Mn2Cr3GaS8 (space group R-3m, No. 166), neutral Cr antisite on the Mn site (CrMn), 28-atom cell by r2SCAN -> net spin moment of the cell 1 μB, largest spin moment on one atom 4.191 μB
HfGeO4 (space group I41/a), Au substituting for Ge, 1 in 4 by r2SCAN+rVV10 -> net spin moment of the cell 1 μB, largest spin moment on one atom 0.381 μB
Ge7C (space group Imm2), Mn substituting for Ge (site 5 of 7), 1 in 28 by LDA+U (remark: doubtful: the moment doesn't fit the electron count, so bands are partly filled on this k-mesh) -> net spin moment of the cell 3.753 μB, largest spin moment on one atom 3.977 μB
2H beta-CuCNS, vanadium substitutional on Cu, 1 in 8 by PBEsol -> net spin moment of the cell 4.002 μB, largest spin moment on one atom 2.645 μB
selenium dioxide (space group Pmc21, No. 26), P substitutional on Se (PSe) (site 2 of 2), 1 in 8 by r2SCAN+rVV10 (remark: doubtful: the cell isn't fully relaxed) -> net spin moment of the cell 1 μB, largest spin moment on one atom 0.138 μB
scandium niobate (space group Pnc2, No. 30), Ge substitutional on Nb (GeNb), 1 in 8 by vdW-DF-cx -> net spin moment of the cell 0.999 μB, largest spin moment on one atom 0.193 μB
Na2H2Ni3P2O10 (space group P-1, No. 2), S substitutional on O (SO) (site 3 of 4), 1 in 20 by LDA -> net spin moment of the cell 12 μB, largest spin moment on one atom 1.561 μB
Pb3TiSn2O9 (space group P3m1, No. 156), In substitutional on Pb (InPb) (site 3 of 3), 1 in 6 by vdW-DF-cx (remark: doubtful) -> net spin moment of the cell 0.440 μB, largest spin moment on one atom 0.228 μB
half-Heusler TiPtGe (space group F-43m), Na substituting for Ge, 1 in 8 by AM05 (remark: doubtful) -> net spin moment of the cell 1.073 μB
Cd5Zn3S7Se (space group P3m1), neutral Cd vacancy (site 3 of 5), 48-atom cell by r2SCAN (remark: doubtful) -> net spin moment of the cell 0.478 μB, largest spin moment on one atom 0.101 μB
KAg2AlF6 (space group R-3, No. 148), Pb substitutional on Al (PbAl), 1 in 4 by r2SCAN+rVV10 -> net spin moment of the cell 1 μB, largest spin moment on one atom 0.170 μB
In6AlAs4Sb3 (space group R3m), neutral In vacancy (site 1 of 6), 42-atom cell by LDA (remark: doubtful: the moment doesn't fit the electron count, so bands are partly filled on this k-mesh) -> net spin moment of the cell 0.555 μB, largest spin moment on one atom 0.210 μB
ε-FeSi (space group P213), W substituting for Fe, 1 in 16 by PBEsol (remark: doubtful: the moment doesn't fit the electron count, so bands are partly filled on this k-mesh) -> net spin moment of the cell 3.611 μB, largest spin moment on one atom 0.554 μB
barium bismuth oxyborate (space group C2/m, No. 12), neutral Bi vacancy (VBi), 42-atom cell by r2SCAN -> net spin moment of the cell 1 μB, largest spin moment on one atom 0.370 μB
ordered W0.5Mo0.5S2 (space group Cm, No. 8), Sc substitutional on Mo (ScMo) (site 1 of 2), 1 in 6 by r2SCAN+D3(BJ)-ATM (remark: doubtful) -> net spin moment of the cell 0.219 μB, largest spin moment on one atom 0.071 μB
VMnRuCo (space group F-43m, No. 216), W substitutional on Mn (W_Mn), 1 in 8 by r2SCAN (remark: doubtful: the cells may be in different spin or electronic states, so their differences needn't come from the stated change) -> net spin moment of the cell 37.35 μB